DFT results

r2SCAN+rVV10 run on Rb₃I₂Br (Immm, orthorhombic) finished: density = 3.57 g/cm³, energy above competing phases = 8 meV/atom, cohesive energy = 2.94 eV/atom